Compound  Space group  System  Theory  Remark  Result
HZO (HfZrO4)  Pc  Sb-for-Hf substitution, net magnetization 0 μB (q = -3), 1 μB (q = -4), metastable geometry for q = -4  DFT (r2SCAN)  one charge is never the lowest (negative U); the same atoms are lower as another defect; one charge would lose its carrier to a band; the host also self-traps holes; such values missed their lab check  emission FWHM at 0 K for hole capture in charge state -4 0.51 eV
wurtzite aluminum nitride  P63mc  Sr-for-Al substitution, net magnetization 1 μB (q = 0), 0 μB (q = -1)  DD-r2SCAN  such values missed their lab check  photoluminescence linewidth at 0 K for recombination of a conduction-band electron with the defect in charge state 0 0.52 eV; emission FWHM at 0 K for hole capture in charge state -1 0.49 eV
HfO2  Pca21  C on O's site, on the O site with 4 Hf neighbours at a mean 2.18 Å, net spin 1 μB at charge +3 and 0 μB at charge +2  DD-r2SCAN  it has rearranged away from the named sites; such values missed their lab check  photoluminescence linewidth at 0 K for recombination of a conduction-band electron with the defect in charge state +3 0.52 eV; emission FWHM at 0 K for hole capture in charge state +2 0.54 eV
α-gallium nitride  -  complex of a B-for-Ga substitution and an As-for-N substitution, net magnetization 1 μB (q = +1), 0 μB (q = 0)  HISS  such values missed their lab check  photoluminescence linewidth at 0 K for recombination of a conduction-band electron with the defect in charge state +1 0.54 eV
zinc-blende SiGe  -  complex of a Si vacancy defect and a P-for-Ge substitution, ordered alloy, total magnetic moment 0 μB for q = +1 and 1 μB for q = 0  hybrid DFT (HSE06)  such values missed their lab check  photoluminescence linewidth at 0 K for recombination of a conduction-band electron with the defect in charge state +1 0.11 eV
hexagonal lanthanum oxide  -  Sn-for-La substitution, net magnetization 1 μB (q = 0), 0 μB (q = -1)  hybrid DFT (HSE06)  one charge is never the lowest (negative U); the host also self-traps holes; such values missed their lab check  emission FWHM at 0 K for hole capture in charge state -1 0.49 eV
diamond cubic silicon  -  complex of the Ni interstitial and a substitutional Se dopant, net magnetization 1 μB (q = +1), 0 μB (q = 0)  DD-r2SCAN  such values missed their lab check  photoluminescence linewidth at 0 K for recombination of a conduction-band electron with the defect in charge state +1 0.06 eV; emission FWHM at 0 K for hole capture in charge state 0 0.07 eV
diamond-cubic germanium  Fd-3m  complex of the O interstitial and a substitutional Bi dopant, net magnetization 1 μB (q = 0), 0 μB (q = -1)  DD-r2SCAN  one charge is never the lowest (negative U); the pair isn't bound at some charges; such values missed their lab check  emission FWHM at 0 K for hole capture in charge state -1 0.08 eV
beta-gallium oxide  -  complex of the H interstitial and a N-for-O substitution, O site, CN = 3 (Ga), d_avg = 1.91 Å, M = 1 μB (q = +3), 0 μB (q = +2), metastable at q = +2  DD-r2SCAN  the pair isn't bound at some charges; such values missed their lab check  photoluminescence linewidth at 0 K for recombination of a conduction-band electron with the defect in charge state +3 0.53 eV
monoclinic zirconia  -  interstitial Zr, net magnetization 1 μB (q = +3), 0 μB (q = +2)  hybrid DFT (HSE06)  such values missed their lab check  photoluminescence linewidth at 0 K for recombination of a conduction-band electron with the defect in charge state +3 0.43 eV
carbon (C)  Fd-3m  substitutional Cr dopant, net magnetization 2 μB (q = 0), 1 μB (q = -1)  DFT (r2SCAN)  such values missed their lab check  photoluminescence linewidth at 0 K for recombination of a conduction-band electron with the defect in charge state 0 0.12 eV; emission FWHM at 0 K for hole capture in charge state -1 0.13 eV
4H-silicon carbide  -  complex of a Ti-for-Si substitution and a Be-for-Si substitution, first defect on the hexagonal (h) and second on the cubic (k) Si site, net magnetic moment 1 μB when the charge is -1 and 0 μB when it is -2  HISS  such values missed their lab check  photoluminescence linewidth at 0 K for recombination of a conduction-band electron with the defect in charge state -1 0.56 eV